crystal & case & theory & remark & result \\
\hline
unsaturated bond on a Ge atom bonded to three other Ge atoms, close to the interface of Al2O3 on Ge(001) & 0.7 Å into the Ge from interface 1, the upper (001) face of Ge against Al2O3, total charge 0, reaction: Ge-H + H′2 → Ge-H′ + HH′ & r2SCAN+rVV10 & one path at one site in one model; an end point may not be fully relaxed; the path dips below its start; not checked against measurements & energy of the initial state relative to the neutral passivated site alone and H2 in the gas -0.02 eV \\
threefold-coordinated Ge with two O and one Ge neighbours and an unpaired dangling bond, near the GeO2/Ge(001) interface (model 2) & 1.1 Å into the amorphous GeO2 from interface 1, total charge 0, reaction: Ge-H + H′2 → Ge-H′ + HH′ & HISS & one path at one site in one model; not checked against measurements & energy of the initial state relative to the neutral passivated site alone and H2 in the gas 0.11 eV; energy of the transition state relative to the neutral passivated site alone and H2 in the gas 3.08 eV; energy of the final state relative to the neutral passivated site alone and H2 in the gas 0.55 eV \\
a Si dangling bond (backed by two Si and one O) near the interface of HfSiO4 on Si(001) & 0.6 Å into the Si from interface 2, the lower (001) face of Si against HfSiO4, total charge 0, reaction: Si-H + H′2 → Si-H′ + HH′ & RPBE & one path at one site in one model; the same calculation in HSE06 missed its lab check & energy of the initial state relative to the neutral passivated site alone and H2 in the gas 0.57 eV; energy of the transition state relative to the neutral passivated site alone and H2 in the gas 2.47 eV; energy of the final state relative to the neutral passivated site alone and H2 in the gas 0.48 eV \\